First-principles data

Nb2PtAg3 in Pmm2 by PET-OMat-S (machine-learned potential) -> incompressibility 152 GPa
Nb₄MoSi₃ in #140 by SevenNet-l3i5 (machine-learned potential) -> incompressibility 188 GPa